Computed values

Hf2 S10 Sn3 (#164) by r²SCAN+D3(BJ) -> lattice parameter a 3.642 Å, lattice parameter c 29.57 Å, ρ 5.053 g cm⁻³, ⟨dNN⟩ 2.554 Å
Co3 Fe1 Sc2 (#166), +1.6% biaxial strain parallel to (0001) by PBEsol -> lattice parameter a 4.952 Å, ρ 6.686 g cm⁻³, ⟨dNN⟩ 2.490 Å, minimum first-shell distance around Fe 2.366 Å, longest Fe–X distance (X = first-shell neighbor) 2.366 Å
In6Se3S2 (R-3m) by r2SCAN -> lattice parameter a 4.013 Å, lattice parameter c 61.15 Å, ρ 5.782 g cm⁻³, ⟨dNN⟩ 2.805 Å
K2 La1 N4 Re1 (#82) by r2SCAN -> lattice parameter a 6.200 Å, lattice parameter c 8.384 Å, ρ 4.734 g cm⁻³, ⟨dNN⟩ 2.160 Å